Calculated properties

1. Sc4ZrIn [Pmmm]: DFT-r2SCAN resistivity times mean free path along worst axis 29.3 ×10⁻¹⁶ Ω m², spin polarisation of current -10 %
2. CuRuZrSc [P4mm, tetragonal]: DFT-r2SCAN field gradient Vzz (Cu) 0.43 ×10²¹ V/m², field gradient's asymmetry (Cu) 0.00, quadrupole coupling size (Cu) 2.29 MHz, highest NQR line (Cu) 1.14 MHz
3. Pu2Cl5 [C2/c]: r2SCAN+rVV10 electron mass (at 14° from the normal to the bc plane) 17 m_e
4. CsNaB2H8 [R-3m, rhombohedral]: DFT-r2SCAN computed band gap 5.97 eV
5. C7H7N5S [C2/c, monoclinic]: r2SCAN+rVV10 electron mass (at 2° from c) 2.1 m_e, electron mass (at 2° from the normal to the bc plane) 7.4 m_e, electron mass (along b) 41 m_e
6. SnCa2GeTe4 [P2/m, monoclinic]: r2SCAN+rVV10 shifted to the HSE06 gap computed onset above band gap 0.18 eV, onset of direct absorption at 10 per μm 2.08 eV, direct absorption at 589 nm 11 per μm, efficiency of an ideal solar cell 0.5 μm thick by direct absorption 25.4 %
7. MnCoTlCl6 [P1, triclinic]: r2SCAN+U+rVV10 net magnetic moment 0.11 μB/atom
8. Ni2SeS3 [P-3m1, trigonal]: r2SCAN+rVV10 bulk modulus 61 GPa
9. Al3Ru2NiU3 [P-62m, hexagonal]: DFT-r2SCAN field gradient Vzz (Ni) 0.35 ×10²¹ V/m², field gradient's asymmetry (Ni) 0.35, quadrupole coupling size (Ni) 1.37 MHz, highest NQR line (Ni) 0.699 MHz, field gradient Vzz (Ru) 14.3 ×10²¹ V/m², field gradient's asymmetry (Ru) 0.31
10. K2CsBP2 [C2/c, monoclinic]: r2SCAN+rVV10 volume 31.1 Å³/atom
11. Sc3Mn3Al7Si5 [P63/mmc]: DFT-r2SCAN colour CIELAB (L*) 78, colour CIELAB (a*) 1, colour CIELAB (b*) 1, colour CIELAB (C*) 1
12. Zr3PN [Cmcm]: DFT-r2SCAN volume 16.1 Å³/atom